First-principles data

formula  space group  method  remark  mean electron mass [electron masses]
Al2Ga2BN5  #44  PBEsol  -  0.42
Sb2Te3 (antimony telluride)  #62  r2SCAN+D3(BJ)  -  0.38
SrLi4N2  #141  r²SCAN  -  0.30
Al2Ga3TlSb6  #156  HSE06  doubtful: the gap is so narrow that the bands may be inverted  0.05
BiTeF  #186  r²SCAN  doubtful  0.30
WZrK2O6  #225  LDA  doubtful  0.43
Tl3IBr2  Immm  r²SCAN  doubtful  0.33
Sc2Sr2O5  #12  r²SCAN  -  0.91
Hg2ZnMgS4  #121  r²SCAN  -  0.15
HgNa2GeSe4  #121  r²SCAN  -  0.39
Li2NaN9  #12  r2SCAN+D3(BJ)  -  1.34
Hg4ZnBeTeSe5  #8  r²SCAN  doubtful: the gap is so narrow that the bands may be inverted  0.04
BiNb2Cs3O9  #164  LAK  -  0.32
Cd4S2SeTe  #82  LDA  -  0.06
Mg5S2Se2Te  R3m  TM  -  0.24
Hf3Zr2S6Se4  P3m1  r2SCAN+rVV10  -  0.75